DFT results

PET-OMat-S (machine-learned potential) predicts that Mn substituting for Re in ReSi (P213) (1 in 16) has a ΔE<sub>sub</sub> of -0.43 eV.
DFT-PBEsol predicts that the point defect Ti<sub>Mn</sub> in MnPd<sub>2</sub> (Pnma, no. 62) (on 1 of 8 sublattice sites) has a ΔE<sub>sub</sub> of -1.53 eV.
DFT-PBE predicts that the point defect Nb<sub>Mo</sub> (site 1 of 2) in MoSiC<sub>2</sub> (P3m1, no. 156) (on 1 of 8 sublattice sites) (remark: doubtful: it includes the strain energy of another functional's geometry) has a ΔE<sub>sub</sub> of -0.60 eV.
SevenNet-0 (machine-learned potential) gives the point defect Nb<sub>Mo</sub> (next to 6 Te) in ordered MoS<sub>0.5</sub>Te<sub>1.5</sub> (P-3m1, no. 164) (on 1 of 12 sublattice sites) (remark: doubtful: it includes the strain energy of another functional's geometry) a ΔE<sub>sub</sub> of -0.48 eV.
DFT (LDA) predicts that the point defect C<sub>N</sub> (next to 6 Mo) in ordered W<sub>0.25</sub>Mo<sub>0.75</sub>N (P-6m2, no. 187) (on 1 of 16 sublattice sites) has a ΔE<sub>sub</sub> of 0.97 eV.
DFT (LDA) predicts that the point defect Si<sub>P</sub> in CuAu-type In<sub>0.5</sub>Ga<sub>0.5</sub>P (on 1 of 16 sublattice sites) (remark: doubtful: it includes the strain energy of another functional's geometry) has a ΔE<sub>sub</sub> of 1.61 eV.
DFT (LDA) predicts that Zn substituting for Ga (site 3 of 4) in Ga4Se3S (P3m1) (1 in 16) (remark: doubtful: it includes the strain energy of another functional's geometry) has a ΔE<sub>sub</sub> of 0.63 eV.
MACE-MPA-0+D3(BJ) (machine-learned potential) predicts that the point defect Te<sub>Br</sub> in Al<sub>2</sub>Se<sub>2</sub>ClBr (Pmm2, no. 25) (-1.2% biaxial strain in the (001) plane (indexed on the ordered cell), 1 in 4) has a ΔE<sub>sub</sub> of 2.20 eV.